Crystal & Space group & Case & Method & Remark & Result \\
\hline
HfO$_{2}$ in the polar orthorhombic Pca2_1 structure with S substituted on 6.25% of the anion sites & - & tetragonal-phase-mediated homogeneous ferroelectric switching, Hf$_{32}$O$_{60}$S$_{4}$ supercell, zero external stress & DFT-LDA & not checked against measurements; the tetragonal structure is distorted & energy barrier for polarization reversal 129.8 meV per formula unit; energy difference between the reversed and initial states at fixed dopant positions 0.0 meV per formula unit; c-axis spontaneous polarization, half the polarization change on switching 66.1 μC/cm² \\
reaction MoO2(acac)2* + O* → MoO2(acac)* + CH3C(O)2CHC(CH3)O* on Mo(111) & - & acac: acetylacetonate & harmonic transition-state theory on RPBE//rev-vdW-DF2 & the saddle is only one stage's, and another may be higher; the barrier may be too low, as DFT didn't follow the whole path; DFT didn't follow the whole path & common logarithm of the rate constant of the forward reaction in s⁻¹ per site, at 200 °C and unit coverages 0.1; common logarithm of the rate constant of the forward reaction in s⁻¹ per site, at 300 °C and unit coverages 2.3; common logarithm of the rate constant of the forward reaction in s⁻¹ per site, at 400 °C and unit coverages 3.8 \\
bilayer of ZrSSe (Se-Zr-S from the bottom) on ZrSSe (S-Zr-Se from the bottom) with its upper layer shifted 5/12 of the cell's long diagonal from AbC CbA stacking & - & sites lettered from the bottom, anions in capitals, AbC AcB is at 1/3 & r2SCAN+rVV10 & not checked against measurements & relative stacking energy (AbC AcB set to zero) 7.49 meV per unit cell; d$_{int}$ (distance between the layers' facing atomic planes) 3.219 Å; electrostatic potential difference (vacuum above minus vacuum below) 48.0 mV \\
amorphous multicomponent oxide with In, Ga and Zn cations in a mole ratio of 1:4:1 & - & O atom (bonded to 1 In, 1 Ga and 2 Zn; 3.74 Å from the defect) at interstitial H (charge +1; as a hydroxyl; nearest metals Ga at 2.3 Å, Ga at 2.6 Å, In at 2.7 Å, Zn at 3.0 Å and Ga at 3.2 Å) & LAK on r2SCAN geometries & such values missed their lab check; a learned potential made the glass & ¹⁷O NMR quadrupolar coupling parameter C_Q -2.00 MHz \\
4H-SiC & P63mc & Si on C's site next to Ti on Si's site, 4H polytype, charge +1, spin 1/2, on the quasi-cubic site of C and the quasi-cubic site of Si, about C3v symmetry, nucleus: C with 4 Si at 1.97 to 2.00 Å and 1 Ti at 2.16 Å, 4.66 Å from the atom with the most spin & HSE & - & ¹³C Fermi contact term a 2.84 MHz; dipolar part of the ¹³C hyperfine interaction, (A∥ − A$_{iso}$)/2 3.10 MHz; N↑ − N↓ in the atom's Voronoi cell 0.022 electrons; net s-electron spin within the atom's projector augmented-wave sphere 0.001 electrons; integrated p spin density inside the atomic PAW sphere 0.011 electrons \\
previously adsorbate-free (110) face of rutile-structure GeO$_{2}$ loaded with 0.9 HF per square nanometer & - & reaction HF(g) → HF(surface, split or whole), lateral cell area of 1.07 nm² & HSE06//r2SCAN+rVV10 & not checked against measurements; sensitive to the slab's thickness & mean energy of reaction for building up this coverage from zero -1.63 eV \\
amorphous Ga-Zn-O with Ga:Zn = 1:5 & - & O atom (bonded to 1 Ga and 3 Zn; 2.80 Å from the defect) at an O vacancy holding one H (charge +1; as H on metal; the missing O was bonded to 1 Ga and 3 Zn; nearest metals Ga at 1.7 Å, Zn at 2.0 Å, Zn at 2.3 Å, Zn at 2.4 Å and Zn at 3.4 Å) & r²SCAN & such values missed their lab check; a learned potential made the glass & ¹⁷O NMR quadrupolar coupling parameter C_Q 1.87 MHz; EFG asymmetry parameter η 0.65 \\
bare Ti(0001) & - & surface Ti atom (bonded to 9 Ti, and to O of the adsorbate; level with the adsorbate-free surface's top heavy atom; one of 3 alike) beside reacted acetic acid (split into C2H3O (on Ti) and OH (on Ti)), coverage 0.84 per nm² & r2SCAN ΔSCF on r2SCAN+rVV10 geometries & its lab check passed, but had no case like this; other products may be lower & Ti 2p3/2 core-level binding energy (CLBE, Fermi-level reference, aligned to one measured peak) 453.81 eV; Ti 2p3/2 CLS relative to the substrate component 0.09 eV; initial-state Ti 2p3/2 chemical shift referenced to the substrate signal 0.23 eV; relaxation contribution to the Ti 2p3/2 chemical shift with respect to the substrate peak -0.14 eV \\
the product complex of the gas-phase protolysis Hf(N(CH3)2)4 + (CH3)3CNH2 → Hf((CH3)3CNH)(N(CH3)2)3 + HN(CH3)2 & - & singlet & ωB97X-D3(BJ) & - & r(Hf–N) of the scissile bond 2.52 Å; Mayer bond order for the hafnium–nitrogen bond that undergoes cleavage in the reaction 0.27; r(H–N) of the scissile bond 3.09 Å; Mayer bond order for the hydrogen–nitrogen bond that undergoes cleavage in the reaction 0.00; Hf-N bond distance (bond that forms during the reaction) 2.08 Å; Mayer bond order for the hafnium–nitrogen bond established in the course of the reaction 1.02 \\
bare wurtzite ZnO(10-10) & - & C atom (in C2H6N; bonded to 3 H and N; one of 2 alike) of the adsorbed product of the step Sn(NMe2)4 → Sn(NMe2)3* + NMe2*, coverage 0.75 per nm² & PBEsol ΔSCF on r2SCAN+rVV10 geometries & its lab check passed, but had no case like this; the product may have lower forms & C 1s BE (vs. E$_{vac}$ of the adsorbate-free surface, one-point calibration to experiment) 290.09 eV \\
diamond cubic elemental silicon & - & ($\mathrm{Mn_{i}}$–$\mathrm{Au_{Si}}$) defect complex, charge 0, spin 2, about Cs symmetry, nucleus: Si with 4 Si at 2.32 to 2.43 Å and 1 Mn at 2.50 Å, 2.5 Å from the atom with the most spin & PBEsol on HSE06 geometries & sensitive to the k-mesh; the isotropic part lacks core polarization & A$_{iso}$(²⁹Si) 2.94 MHz; ²⁹Si anisotropic HFCC A$_{aniso}$ (A∥ = A$_{iso}$ + 2A_aniso) 1.49 MHz \\
clean (0001)-oriented α-Al$_{2}$O$_{3}$ surface & - & surface O atom (bonded to 5 Al; 2.2 Å below the adsorbate-free surface's top heavy atom; one of 2 alike) beside reacted SF4 (split into F3S (on O) and F (on Al)), coverage = 0.73/nm2 & r2SCAN on r2SCAN+rVV10 geometries & other products may be lower & Bader charge on O in the ground state -1.70 e; O Bader charge (core-hole state, incl. hole charge) -0.99 e; spread of the O 1s initial-state shifts across like atoms (highest minus lowest) 0.14 eV \\